Computed values

r2SCAN meta-GGA gives the (110) surface of IrRhIn2 (Fm-3m) (9.1 Å film) a specific surface energy of 1.22 J/m^2. HSE06 hybrid DFT predicts that a (100)-oriented surface of HfTi₂Al₂ intermetallic (P4/mbm) (11.1 Å thick film) (remark: doubtful: it includes the strain energy of another functional's geometry) has a specific surface energy of 2.12 J/m^2. DFT (PBEsol) gives the (10-10) surface of MgHfN2 (R-3m) (4.6 Å film) a specific surface energy of 3.25 J/m^2. r²SCAN+rVV10 predicts that a (110)-oriented surface of radium yttrium molybdenum oxide Ra₂YMoO₆ (Fm-3m) (8.9 Å thick film) (remark: doubtful: it includes the strain energy of another functional's geometry) has a specific surface energy of 1.49 J/m^2. rev-vdW-DF2 predicts that a (10-10)-oriented surface of In₂Au₂Sn intermetallic (P-3m1) (11.9 Å thick film) (remark: doubtful: it includes the strain energy of another functional's geometry) has a specific surface energy of 0.86 J/m^2. DFT (PBEsol) gives the (11-20) surface of Ru2CoNi (P-6m2) (6.5 Å film) a specific surface energy of 3.17 J/m^2. DFT (PBEsol) predicts that the (110) surface of Zr3Au (P4/mmm) (4.5 Å film) has a specific surface energy of 1.69 J/m^2. MACE-MPA-0 (machine-learned potential) predicts that a (100)-oriented surface of calcium nickel antimonide CaNi₄Sb₂ (P4₂/mnm) (7.5 Å thick film) has a specific surface energy of 0.82 J/m^2.